When zinc replacing silicon (ZnSi) in WHfSi [Pnma, orthorhombic] (1/8 substitution) is calculated with DFT (PBEsol), the substitution energy is 1.52 eV.